First-principles data

In2Ga4AlSb7 (Imm2), neutral Sb-on-In antisite, 28-atom cell by r2SCAN => mean outward displacement of first-shell atoms from the defect site 0.142 Å, largest atomic shift in the host crystal 0.218 Å
orthorhombic Ta3HfSi2 (#42), neutral Ta monovacancy (VTa) (next to 3 Hf, 4 Si and 8 Ta), 36-atom cell by r2SCAN => mean outward displacement of first-shell atoms from the defect site -0.012 Å, largest atomic shift in the host crystal 0.267 Å
tetragonal Be4KAs3 (#123), neutral K monovacancy (VK), 32-atom cell by r2SCAN => mean outward displacement of first-shell atoms from the defect site -0.007 Å, largest atomic shift in the host crystal 0.043 Å
Ir5Ge7 (I4mm), neutral Ge vacancy (site 2 of 3), 36-atom cell by r2SCAN => mean outward displacement of first-shell atoms from the defect site 0.098 Å, largest atomic shift in the host crystal 0.145 Å
tetragonal Pt7Mo (#139), neutral Mo monovacancy (VMo), 40-atom cell by r2SCAN => mean outward displacement of first-shell atoms from the defect site -0.015 Å, largest atomic shift in the host crystal 0.029 Å
orthorhombic CrLi5Cl8 (#65), neutral Cl monovacancy (VCl) (next to 5 Li), 28-atom cell by r2SCAN => mean outward displacement of first-shell atoms from the defect site 0.332 Å, largest atomic shift in the host crystal 0.346 Å
tetragonal Zn6CuMn (#123), neutral Cu monovacancy (VCu), 32-atom cell by r2SCAN => mean outward displacement of first-shell atoms from the defect site -0.038 Å, largest atomic shift in the host crystal 0.090 Å
Pt5Cu7 (C2/m), neutral Pt vacancy (site 2 of 3), 36-atom cell by r2SCAN => mean outward displacement of first-shell atoms from the defect site -0.055 Å, largest atomic shift in the host crystal 0.090 Å
tetragonal RuTiSr3O7 (#107), neutral O monovacancy (VO) (next to 2 Ru), 48-atom cell by r2SCAN => mean outward displacement of first-shell atoms from the defect site -0.192 Å
hexagonal RuY8 (#189), neutral Y monovacancy (VY) (13-fold site), 27-atom cell by r2SCAN => mean outward displacement of first-shell atoms from the defect site -0.004 Å, largest atomic shift in the host crystal 0.291 Å
monoclinic NiPdPtFe9 (#6), neutral Fe monovacancy (VFe) (next to 8 Fe, 2 Ni and 2 Pt), 24-atom cell by PBEsol => mean outward displacement of first-shell atoms from the defect site -0.033 Å, largest atomic shift in the host crystal 0.273 Å
Ca2Ir4Ga3Sn (P-4m2), neutral Sn-on-Ir antisite (site 2 of 3), 30-atom cell by r2SCAN => mean outward displacement of first-shell atoms from the defect site 0.193 Å, largest atomic shift in the host crystal 0.200 Å
ZrMoZn4 (F-43m), neutral Zn-on-Zr antisite, 24-atom cell by r2SCAN => mean outward displacement of first-shell atoms from the defect site -0.015 Å, largest atomic shift in the host crystal 0.027 Å
rhombohedral RhIr2RuLa6 (#146), neutral Ir monovacancy (VIr) (next to 6 La and 1 Rh), 30-atom cell by r2SCAN => mean outward displacement of first-shell atoms from the defect site 0.058 Å, largest atomic shift in the host crystal 0.127 Å
trigonal BiCs2F6 (#164), neutral F monovacancy (VF), 27-atom cell by r2SCAN => mean outward displacement of first-shell atoms from the defect site -0.253 Å, largest atomic shift in the host crystal 0.471 Å
orthorhombic Al5AuIrLa (#44), neutral Au on the Ir site (AuIr), 32-atom cell by r2SCAN => mean outward displacement of first-shell atoms from the defect site 0.073 Å, largest atomic shift in the host crystal 0.114 Å